First-principles data

Calculations on a Ga atom (bonded to 4 O; 3.32 Å from the defect) at an O vacancy holding two H (charge 0; as two H on metals; the missing O was bonded to 2 In and 2 Zn; nearest metals Zn at 2.1 Å, In at 2.2 Å, Zn at 2.6 Å, In at 3.2 Å and Ga at 3.4 Å) in low-density amorphous InGaZnO<sub>4</sub> (5.24 g/cm³) with HSE06 on r2SCAN geometries (remark: such values missed their lab check; a learned potential made the glass; includes a lasting rearrangement of the glass) yield a ⁷¹Ga QCC (C_Q) of 34.7 MHz.